First-principles data

Within r2SCAN, CoIrGa2 (Fm-3m) is found to have a DOS(EF) (with SOC) of 0.26 per eV per atom.
Sr4Ce3PaN8 (R-3m) was studied in r2SCAN, where its DOS(EF) (with SOC) equals 0.58 per eV per atom.
La4Ir4Ge3 (C2/c) was studied in r2SCAN, where its DOS(EF) (with SOC) equals 0.32 per eV per atom.
Within r2SCAN, Hf2IrCu (Fm-3m) is found to have a DOS(EF) (with SOC) of 0.65 per eV per atom and a cohesive energy with SOC of 6.19 eV/atom.
Within r2SCAN, CoSbS2 (R-3m) is found to have a DOS(EF) (with SOC) of 0.16 per eV per atom.
Sc4Hf3NbN8 (R-3m) was studied in r2SCAN, where its DOS(EF) (with SOC) equals 0.26 per eV per atom and its cohesive energy with SOC equals 6.94 eV/atom.
Ca4Ni3Bi8 (P-4m2) was studied in r2SCAN+rVV10, where its DOS(EF) (with SOC) equals 0.62 per eV per atom.
LaRh2Sn2 (P4/nmm) was studied in r2SCAN, where its DOS(EF) (with SOC) equals 0.63 per eV per atom.
VW3Cr2 (P4/mmm) was studied in r2SCAN, where its DOS(EF) (with SOC) equals 0.51 per eV per atom and its cohesive energy with SOC equals 5.67 eV/atom.
TlMnSe2 (R-3m) was studied in r2SCAN, where its DOS(EF) (with SOC) equals 0.33 per eV per atom.
Within r2SCAN, IrPtSb4 (P2_1/c) is found to have a DOS(EF) (with SOC) of 0.57 per eV per atom.
La2Au2As3 (C2/m) was studied in r2SCAN, where its DOS(EF) (with SOC) equals 0.02 per eV per atom.
Within r2SCAN, NiPt3B (R-3m) is found to have a DOS(EF) (with SOC) of 0.31 per eV per atom and a cohesive energy with SOC of 5.37 eV/atom.
Cu4TeSe3 (Pmn2_1) was studied in r2SCAN, where its DOS(EF) (with SOC) equals 0.70 per eV per atom.
V2Ru3Ir3 (Pm) was studied in r2SCAN, where its DOS(EF) (with SOC) equals 0.94 per eV per atom and its cohesive energy with SOC equals 6.22 eV/atom.
Cs3Th2PuSe6 (C2/m) was studied in r2SCAN+rVV10, where its DOS(EF) (with SOC) equals 0.53 per eV per atom.
IrPt (R-3m) was studied in r2SCAN, where its DOS(EF) (with SOC) equals 1.24 per eV per atom and its cohesive energy with SOC equals 5.74 eV/atom.
Within r2SCAN, Au8Al2Bi (C2/m) is found to have a DOS(EF) (with SOC) of 0.28 per eV per atom.
Within r2SCAN, Zr6In5Sn (Immm) is found to have a DOS(EF) (with SOC) of 0.51 per eV per atom.
Within r2SCAN, Sr5Al2Sn7 (C2/m) is found to have a DOS(EF) (with SOC) of 0.32 per eV per atom.
Within r2SCAN+rVV10, Ac3GeSe2 (Immm) is found to have a DOS(EF) (with SOC) of 0.31 per eV per atom.
Mg3AgAu2 (P4/mmm) was studied in r2SCAN, where its DOS(EF) (with SOC) equals 0.27 per eV per atom.
Y6AuTe5 (C2/m) was studied in r2SCAN+rVV10, where its DOS(EF) (with SOC) equals 0.28 per eV per atom.
FeCuSb2 (P-3m1) was studied in r2SCAN, where its DOS(EF) (with SOC) equals 0.51 per eV per atom.